First-principles data

Ru substituting for Si at the (112)[1-10] symmetric tilt grain boundary in C11b MoSi2, substituting for Si 2.8 Å from the boundary plane, one solute atom per 0.82 nm² | r²SCAN (remark: not checked against measurements) | segregation energy from substitutional solution in the MoSi2 bulk (negative when the solute is bound) -1.19 eV
S-for-Mo substitution at the CSL interface of tetragonal MoSi2(110) and TiN(111) (Ti-terminated), area per solute 0.71 nm², supercell with 4:9 surface cells, rotation angle 0.1°, in-plane strains in TiN of 0.9% and 0.6% | r²SCAN (remark: not checked against measurements; an idealized interface, with no sites tried inside the TiN) | ΔE_seg for the lowest-energy segregation site, bulk MoSi2 substitutional reference (negative = attractive) -3.52 eV